fluorine-terminated bixbyite-type Y2O3(111) with a F surface density of 3.1 nm⁻², top Y atom (originally bonded to 3 O and 3 F) carrying 1 H (the surface has 1 F fewer), surface unit cell of 1.94 nm² by r2SCAN+rVV10 -> Y Bader charge 2.21 e, outward displacement of the Y atom -0.01 Å, shortest bond length between the Y atom and the surface 2.18 Å, number of bonds anchoring the yttrium atom to the surface that remain 5